First-principles data

Task: estimate the PBEsol result for TlPN2 (Fd-3m, No. 227).
Answer: formation energy -0.18 eV per atom

Q: What does r2SCAN give for Sr3AlO (Pm-3m, No. 221)?
A: The formation energy is -1.28 eV per atom.

Q: What does PET-OMat-S (machine-learned potential) give for HfTaIr4Zn2 (P4/mmm)?
A: The shear modulus (Hill average) is 81.52 GPa, the Young's modulus (Hill average) is 217.7 GPa, the elastic constant C11 is 294.7 GPa, the elastic constant C12 is 163.6 GPa, the elastic constant C13 is 197.1 GPa and the elastic constant C33 is 276.4 GPa.

Q: What does r2SCAN give for NbPd (Pmma, No. 51)?
A: The bulk modulus is 205 GPa.